Tm5Ir3 (P63/mcm); r2SCAN meta-GGA; enthalpy of formation: -0.9 eV atom⁻¹
Nb6FeAs2 (P-62m); r2SCAN meta-GGA; enthalpy of formation: -0.4 eV atom⁻¹
Rh2FeAl (P4/mmm); r2SCAN meta-GGA; enthalpy of formation: -0.7 eV atom⁻¹
B2 Bi1 Fe1 O6 (R-3); r2SCAN+U; enthalpy of formation: -2.1 eV atom⁻¹
Am1 Cl6 Fr2 (I4/mmm); r2SCAN+rVV10; enthalpy of formation: -2.2 eV atom⁻¹
Nb5 Ni6 Ta2 (R-3m); r2SCAN meta-GGA; enthalpy of formation: -0.2 eV atom⁻¹
Au1 Co2 Zr5 (I4/mcm); r2SCAN meta-GGA; enthalpy of formation: -0.3 eV atom⁻¹
Ag1 Al3 Y4 (P4/mmm); r2SCAN meta-GGA; enthalpy of formation: -0.4 eV atom⁻¹
Co4 In1 O8 (Cm); r2SCAN+U; enthalpy of formation: -1.2 eV atom⁻¹
Pt2 Se3 Zn1 (P-3m1); r2SCAN meta-GGA; enthalpy of formation: -0.4 eV atom⁻¹
βII-lithium cobalt orthosilicate; r2SCAN+U; enthalpy of formation: -2.4 eV atom⁻¹
Br2 Cd1 F1 K1 (P2_1/m); r2SCAN+rVV10; enthalpy of formation: -1.9 eV atom⁻¹
Au3 La2 Zn2 (Cmcm); r2SCAN meta-GGA; enthalpy of formation: -0.7 eV atom⁻¹
RbLiPaS3 (Cmcm); r2SCAN+rVV10; enthalpy of formation: -1.8 eV atom⁻¹
C7H6BrN3O (P-1); r2SCAN+rVV10; enthalpy of formation: -0.2 eV atom⁻¹
Ca1 Ge2 La1 Pt1 (C2/m); r2SCAN meta-GGA; enthalpy of formation: -1.0 eV atom⁻¹
F4 K2 Ra1 (I4_1/amd); r2SCAN meta-GGA; enthalpy of formation: -3.4 eV atom⁻¹
Al1 Hf2 Si2 (Immm); r2SCAN meta-GGA; enthalpy of formation: -0.7 eV atom⁻¹
Ca2PN3 (Cmce); r2SCAN meta-GGA; enthalpy of formation: -1.3 eV atom⁻¹
ordered Sr0.5Ca0.5Pd (Fm-3m); r2SCAN meta-GGA; enthalpy of formation: -0.6 eV atom⁻¹
KLuPo2 (P63/mmc); r2SCAN+rVV10; enthalpy of formation: -1.3 eV atom⁻¹
Ir5 Ni1 Zr6 (Immm); r2SCAN meta-GGA; enthalpy of formation: -0.8 eV atom⁻¹
Ba3Sr7 (Amm2); r2SCAN meta-GGA; enthalpy of formation: 0.0 eV atom⁻¹
Sillén-type BaBiO2Br (Cmcm); r2SCAN meta-GGA; enthalpy of formation: -2.1 eV atom⁻¹
Ca1 Ge2 Ir1 Zn1 (I-4m2); r2SCAN meta-GGA; enthalpy of formation: -0.5 eV atom⁻¹
Ac1 Cu1 Ra1 Te3 (Cmcm); r2SCAN+rVV10; enthalpy of formation: -1.5 eV atom⁻¹
Pd5Al (P-62m); r2SCAN meta-GGA; enthalpy of formation: -0.4 eV atom⁻¹
La2 Mg1 O1 Sc1 (P4/mmm); r2SCAN meta-GGA; enthalpy of formation: -1.3 eV atom⁻¹
C14H20CoN18S2 (P-1); r2SCAN+rVV10; enthalpy of formation: 0.1 eV atom⁻¹
Ca5 Mg1 Zn6 (Immm); r2SCAN meta-GGA; enthalpy of formation: -0.2 eV atom⁻¹
Co1 Cu1 F6 Na2 (P2_1/c); r2SCAN+U; enthalpy of formation: -2.5 eV atom⁻¹
Cu3 Ga1 Y3 (C2/m); r2SCAN meta-GGA; enthalpy of formation: -0.3 eV atom⁻¹